DFT results

rock-salt YTe (space group Fm-3m), r2SCAN structure by PBEsol + Boltzmann transport with a constant mean free path (remark: the same calculation in r2SCAN missed its lab check; without dispersion, so weakly bound layers or chains may lie too far apart; the lattice has imaginary phonons at 295 K in one or more functionals) -> normal Hall coefficient at 295 K (low field, negative for n-type conduction) -2.91 ×10⁻¹⁰ m³/C
TlMo3Te3 (space group P63/m), r2SCAN structure by LAK + Boltzmann transport with a constant mean free path (remark: the same calculation in r2SCAN missed its lab check; without dispersion, so weakly bound layers or chains may lie too far apart; its Fermi surface is small, so slight doping could change this greatly; a component's sign depends on the scattering that is assumed; so anisotropic that a polycrystal's value can lie far from the mean; numerically unsure, as it hardly conducts in one direction) -> ordinary low-field Hall coefficient RH for B ∥ a at 295 K (negative for electrons) 1.92 ×10⁻¹⁰ m³/C, ordinary weak-field Hall coefficient at 295 K with the field along the c axis (negative for electron-like carriers) -1580 ×10⁻¹⁰ m³/C, ordinary Hall effect (OHE) coefficient averaged over orientations at 295 K (weak field, negative for electrons) -526 ×10⁻¹⁰ m³/C
full-Heusler SnPt2Sc, after r2SCAN structural relaxation by PBEsol + Boltzmann transport with a constant mean free path (remark: the same calculation in r2SCAN missed its lab check; the lattice has imaginary phonons at 295 K in one or more functionals) -> normal Hall coefficient at 295 K (low field, negative for n-type conduction) 0.091 ×10⁻¹⁰ m³/C
tetragonal Ta2Se (space group P4/nmm), after r2SCAN structural relaxation by r2SCAN + Boltzmann transport with a constant mean free path (remark: this method missed its lab check; without dispersion, so weakly bound layers or chains may lie too far apart; the mean Hall coefficient's sign depends on the scattering that is assumed; so anisotropic that a polycrystal's value can lie far from the mean) -> ordinary low-field Hall coefficient RH for B ∥ a at 295 K (negative for electrons) -5.47 ×10⁻¹⁰ m³/C, ordinary weak-field Hall coefficient at 295 K with the field along the c axis (negative for electron-like carriers) -0.895 ×10⁻¹⁰ m³/C, ordinary Hall effect (OHE) coefficient averaged over orientations at 295 K (weak field, negative for electrons) -3.95 ×10⁻¹⁰ m³/C
orthorhombic Ir3Y2Ge5 (space group Ibam), DFT-r2SCAN optimised structure, c0 < a0 < b0 by r2SCAN + spin-orbit coupling + Boltzmann transport with a constant mean free path (remark: the same calculation in r2SCAN missed its lab check) -> ordinary low-field Hall coefficient RH for B ∥ a at 295 K (negative for electrons) 2.73 ×10⁻¹⁰ m³/C, ordinary low-field Hall coefficient RH for B ∥ b at 295 K (negative for electrons) -1.08 ×10⁻¹⁰ m³/C, ordinary weak-field Hall coefficient at 295 K with the field along the c axis (negative for electron-like carriers) 9.30 ×10⁻¹⁰ m³/C, ordinary Hall effect (OHE) coefficient averaged over orientations at 295 K (weak field, negative for electrons) 3.65 ×10⁻¹⁰ m³/C
orthorhombic Cd2PdLa (space group Cmcm), at the r2SCAN equilibrium geometry, lattice constants ordered a < c < b by r2SCAN + spin-orbit coupling + Boltzmann transport with a constant relaxation time (remark: the same calculation in r2SCAN missed its lab check on Hall coefficients for a constant mean free path; a component's sign depends on the scattering that is assumed; so anisotropic that a polycrystal's value can lie far from the mean) -> ordinary low-field Hall coefficient RH for B ∥ a at 295 K (negative for electrons) -0.420 ×10⁻¹⁰ m³/C, ordinary low-field Hall coefficient RH for B ∥ b at 295 K (negative for electrons) 3.64 ×10⁻¹⁰ m³/C, ordinary weak-field Hall coefficient at 295 K with the field along the c axis (negative for electron-like carriers) 2.81 ×10⁻¹⁰ m³/C, ordinary Hall effect (OHE) coefficient averaged over orientations at 295 K (weak field, negative for electrons) 2.01 ×10⁻¹⁰ m³/C
ScSn2 (space group I41/amd), r2SCAN structure by r2SCAN + Boltzmann transport with a constant mean free path (remark: this method missed its lab check; so anisotropic that a polycrystal's value can lie far from the mean) -> ordinary low-field Hall coefficient RH for B ∥ a at 295 K (negative for electrons) -2.16 ×10⁻¹⁰ m³/C, ordinary weak-field Hall coefficient at 295 K with the field along the c axis (negative for electron-like carriers) -0.713 ×10⁻¹⁰ m³/C, ordinary Hall effect (OHE) coefficient averaged over orientations at 295 K (weak field, negative for electrons) -1.68 ×10⁻¹⁰ m³/C
CsCl-type LuHg (space group Pm-3m) by r2SCAN + Boltzmann transport with electron-phonon scattering (remark: this method missed its lab check on Hall coefficients for a constant mean free path) -> normal Hall coefficient at 295 K (low field, negative for n-type conduction) 0.488 ×10⁻¹⁰ m³/C, phonon-limited Hall mobility μH at 295 K 2.4 cm²/Vs